[PBE] hafnium tin oxide HfSnO4 [#65], +3% equibiaxial strain in (001): first-shell O bond distance (max.) = 2.169 Å, strain perpendicular to the (001) plane = -1.643 %
[PBE] TiSi2O6 [#21], pressure: 12 GPa: first-shell O bond distance (max.) = 1.778 Å, relative volume change = -10.13 %
[PBEsol] MoBaP2O8 [#12], -0.8% equibiaxial strain in (001): first-shell O bond distance (max.) = 1.560 Å, strain perpendicular to the (001) plane = 0.680 %
[PBE] LaTiTaO6 [Pna21]: first-shell O bond distance (max.) = 2.168 Å
[r2SCAN] lead titanium zirconium oxide Pb3TiZr2O9 [#65], pressure: 3 GPa: first-shell O bond distance (max.) = 2.167 Å, relative volume change = -1.762 %
[PBEsol] strontium lead zirconium oxide SrPbZr2O6 [#25], uniaxial [010] strain of +1%: first-shell O bond distance (max.) = 2.214 Å, mean transverse normal strain = -0.271 %
[PBEsol] BiNbO4 [Cmmm]: first-shell O bond distance (max.) = 2.045 Å
[PBEsol] Ge3HfO8 [#71], uniaxial [010] strain of -0.75%: first-shell O bond distance (max.) = 2.039 Å, mean transverse normal strain = 0.144 %
[PBEsol] lead titanium hafnium oxide Pb2TiHfO6 [#38], pressure: 1.5 GPa: first-shell O bond distance (max.) = 2.066 Å, relative volume change = -1.156 %
[PBEsol] barium lead zirconium oxide BaPbZr2O6 [#38], -1.2% equibiaxial strain in (001): first-shell O bond distance (max.) = 2.239 Å, strain perpendicular to the (001) plane = 1.162 %
[PBE] CsHSO4 (cesium bisulfate) [#14], -0.5% equibiaxial strain in (100): first-shell O bond distance (max.) = 1.549 Å, strain perpendicular to the (100) plane = 0.481 %
[PBEsol] SnHf2SiO8 [#2], +0.5% equibiaxial strain in (010): first-shell O bond distance (max.) = 2.119 Å, strain perpendicular to the (010) plane = -0.386 %